DFT results

Within r2SCAN-D4//ωB97X-D3(BJ), gaseous WCl2Br2 (name: dibromodichlorotungsten) (remark: not checked against measurements) is found to have an ionisation energy (vertical) of 7.97 eV, an adiabatic IE of 7.79 eV, a vertical first electron affinity of 1.50 eV, an adiabatic electron affinity (AEA) of 2.03 eV and a first VDE of the corresponding monoanion of 2.58 eV.

An O atom (bonded to 4 Zn; 3.57 Å from the defect) (the higher in coupling of 2 such) at an O vacancy holding one H (charge -1; as H on metal; the missing O was bonded to 4 Zn; nearest metals Zn at 1.4 Å, Zn at 1.6 Å, Zn at 1.8 Å, Zn at 2.2 Å and Zn at 3.6 Å) in amorphous Ga-Zn oxide (Ga:Zn = 1:5) was studied in r²SCAN (remark: such values missed their lab check; a learned potential made the glass; metals trap two of the electrons, and in HSE06 such forms are almost never as stable as charge +1), where its ¹⁷O quadrupole coupling constant (C_Q) equals 3.39 MHz and its quadrupole asymmetry parameter η equals 0.43.

Within r2SCAN+rVV10, rutile TiO$_2$ with 1 Dy_Ti and 1 H_i per 8-f.u. cell (most stable arrangement identified, P1 cell fully relaxed at 0 GPa) (remark: not checked against measurements) is found to have an effective coordination number of Dy of 6, a maximum dysprosium offset with respect to its site in the ideal structure of 0.11 angstrom, a maximum oxygen offset with respect to its site in the ideal structure of 0.33 angstrom, an average bond length at the H sites of 0.978 angstrom, a shortest H–X bond (X = any bonded atom) of 0.978 angstrom and an effective coordination number of H of 1.

Within LDA, antiparallel BL HfSe$_2$ in the AbC AcB → AbC BaC sliding transition (compressive normal stress of 1 GPa across the layers, letters run bottom to top, capital letters denote anions) (remark: the same calculation in r2SCAN+rVV10 missed its lab check) is found to have a FK-model width of a shear domain boundary of 3.72 nm.

Within DD-r2SCAN, Ti$_{\mathrm{i}}$ in 4H-SiC (P6$_3$mc, hexagonal) (net magnetization 3 μB (q = +1), 2 μB (q = 0)) (remark: the spin is unsure) is found to have a generalized coordinate change ΔQ, charge states +1/0 of 0.77 amu^½ Å and a maximum ionic displacement between the +1 and 0 charge states of 0.07 angstrom.

Within r²SCAN, a Ga atom (bonded to 4 O; 2.41 Å from the defect) at interstitial H (charge +1; as a hydroxyl; nearest metals Ga at 2.4 Å, In at 2.6 Å, In at 2.9 Å, In at 2.9 Å and In at 3.1 Å) in amorphous In-Ga-Zn oxide (In:Ga:Zn = 3:2:1) (remark: such values missed their lab check; a learned potential made the glass; includes a lasting rearrangement of the glass) is found to have a ⁷¹Ga C_Q of 20.1 MHz and a quadrupole asymmetry parameter η of 0.61.

F on Sb's site in zinc-blende GaSb (F-43m) was studied in DD-RSH-CAM, where its upper limit of the stable charge-state range equals 0.00 e and its lowest stable defect charge state equals -2 e.

Within LDA on PBEsol geometries, nickel atoms randomly occupying aluminum lattice sites in cubic Al1 Ni1 (Pm$\bar{3}$m, cubic) (Al-site fraction 24%, overall site fraction 11.8/100) (remark: a cell changed shape, which a film might not allow) is found to have a N(E$_F$) of 0.60 states/(eV atom).

O$_{\mathrm{i}}$ in quartz (SiO$_2$) (P3$_2$21, trigonal) (total magnetization (μB): 1 for q = -1, 0 for q = -2, metastable minimum for q = -2) was studied in HSE (remark: such values missed their lab check), where its reorganization energy in charge state -1, from the optimized geometry of charge state -2 equals 1.86 eV, its S$_{HR}$ in charge state -1, from the geometry of charge state -2 equals 53, its effective phonon energy at charge -1, -1/-2 configuration coordinate equals 30 meV, its reorganization energy in charge state -2, from the optimized geometry of charge state -1 equals 2.20 eV, its S$_{HR}$ in charge state -2, from the geometry of charge state -1 equals 53 and its effective phonon energy at charge -2, -1/-2 configuration coordinate equals 37 meV.

Within ωB97X-D3(BJ), the transition state for gas-phase ligand exchange between MoOCl$_4$ and SiH$_2$Cl$_2$ to give MoH(O)Cl$_3$ and SiHCl$_3$ (singlet pathway) is found to have an interatomic distance R(Si-Cl) of the incipient bond of 2.46 angstrom and a BO_Mayer(Si–Cl) of the forming bond of 0.50.

A C atom (in C9H17N2O3Zr; bonded to H, O and 2 C; one of 2 alike) of the adsorbed product of the step O-Zr(C5H5)(NMe2)2* + O3 → O-Zr(NMe2)2(C5H5O3)* (earlier: ZrCp(NMe2)3 binds at O-H and loses NMe2 as HNMe2) on surface-hydroxylated m-ZrO$_2$($\bar{1}$11) (4.5 OH_br/nm²) (surface coverage 0.75 nm⁻²) was studied in r2SCAN on r2SCAN+rVV10 geometries (remark: the product may have lower forms), where its net Bader charge of the carbon atom in the ground state equals 0.45 e, its Bader charge of C with the core hole (hole charge included) equals -0.56 e, its increase in the adsorbate's Bader electron population with the core hole (an overestimate of the charge transfer) equals 0.14 and its spread of initial-state C 1s binding-energy shifts over like sites (maximum minus minimum) equals 0.05 eV.

the gas-phase reaction HfCpMe3 → HfCpMe2 + Me was studied in PBE0-D3(BJ) (remark: not checked against measurements), where its bond strength as the dissociation enthalpy at T = 298 K equals 318.6 kJ/mol and its entropy change of the reaction at 298 K and 1 bar equals 181 J/(mol K).